Compound, Space group, Method, Result
monoclinic V2IrPt8, "C2/m, #12", r2SCAN, avg. Bader charge (V) 1.38 e; avg. Bader charge (Ir) 0.09 e; avg. Bader charge (Pt) -0.36 e
tetragonal NaCaRh4Ge4, "P4/mmm, #123", r2SCAN, avg. Bader charge (Na) 0.83 e; avg. Bader charge (Ca) 1.44 e; avg. Bader charge (Rh) -0.58 e; avg. Bader charge (Ge) 0.02 e
monoclinic C16H13AuCl4N2, "Pc, #7", r²SCAN+rVV10, avg. Bader charge (N) -1.36 e; avg. Bader charge (H) 0.13 e; avg. Bader charge (Au) 0.85 e; avg. Bader charge (C) 0.12 e; avg. Bader charge (Cl) -0.43 e
tetragonal Sc2Ni2In, "P4/mbm, #127", r2SCAN, avg. Bader charge (Sc) 1.51 e; avg. Bader charge (Ni) -1.21 e; avg. Bader charge (In) -0.61 e
orthorhombic PdPt3In, "Pnma, #62", r2SCAN, avg. Bader charge (Pd) -0.01 e; avg. Bader charge (Pt) -0.37 e; avg. Bader charge (In) 1.11 e
rhombohedral Y3Ag2Zn7, "R-3m, #166", r2SCAN, avg. Bader charge (Y) 1.57 e; avg. Bader charge (Ag) -0.62 e; avg. Bader charge (Zn) -0.50 e
tetragonal IrCu2Zn, "P4/mmm, #123", r2SCAN, avg. Bader charge (Ir) -0.73 e; avg. Bader charge (Cu) 0.13 e; avg. Bader charge (Zn) 0.46 e
monoclinic Cs2Na2ThSe4, "C2/m, #12", r²SCAN+rVV10, avg. Bader charge (Cs) 0.78 e; avg. Bader charge (Na) 0.81 e; avg. Bader charge (Th) 2.24 e; avg. Bader charge (Se) -1.36 e
tetragonal BaU2Te5, "I4/mcm, #140", r²SCAN+rVV10, avg. Bader charge (Ba) 1.42 e; avg. Bader charge (U) 1.70 e; avg. Bader charge (Te) -0.96 e
Rb4AsCl, I41/amd, r²SCAN+rVV10, avg. Bader charge (Rb) 0.72 e; avg. Bader charge (As) -1.98 e; avg. Bader charge (Cl) -0.90 e
hexagonal SrCa2Cu6, "P6/mmm, #191", r2SCAN, avg. Bader charge (Sr) 1.33 e; avg. Bader charge (Ca) 1.39 e; avg. Bader charge (Cu) -0.68 e
SrZn2SnGe, I4mm, r2SCAN, avg. Bader charge (Sr) 1.40 e; avg. Bader charge (Zn) 0.03 e; avg. Bader charge (Sn) -0.64 e; avg. Bader charge (Ge) -0.83 e